| crystal | case | functional | remark | result |
|---|---|---|---|---|
| loss of one Cl atom from adsorbed MoCl4 to the Mo(110) surface, leaving MoCl3* and Cl*, at a NH precoverage of 10.7 per nm² | in-plane cell area 1.12 nm² | optB88-vdW//rev-vdW-DF2 | the same calculation in rev-vdW-DF2 missed its lab check on clean surfaces' barriers | energy of the transition state relative to the gas-phase reactant -3.04 eV; energy of the transition state less that on the clean surface, both relative to the gas 2.44 eV |
| reaction Ru(cymene)(chd)* → Ru(cyclo[CH2CHCHCHCHCH])(cymene)* + H* on Ru(0001) precovered with 5.0 H per nm² | 1.59 nm² cell, chd: 1,3-cyclohexadiene, cymene: p-cymene | r2SCAN+rVV10//rev-vdW-DF2 | the same calculation in rev-vdW-DF2 missed its lab check on clean surfaces' barriers; the search may have missed a lower arrangement of the layer; any barrier to entering the layer is left out | energy of the transition state relative to the gas-phase reactant -1.27 eV |